When the reaction Ta((CH3)3CNH)(NH2)* → Ta(NH2)* + (CH3)3CNH* on N-terminated ε-TaN(10-11) is calculated with rev-vdW-DF2, the d_TS(Ta-N), breaking bond is 3.24 Å, the imaginary frequency of the transition state (magnitude, rigid slab) is 76 cm-1, the Bader charge on the adsorbate in the transition state (net) is -0.40 e and the ΔE_ZPE‡ for the forward reaction is -0.02 eV.